formula; space group; functional; magnitude of the largest V magnetic moment within atomic spheres [Bohr magnetons]
NaV2O4; Pmmn; HSE06 hybrid DFT; 1.43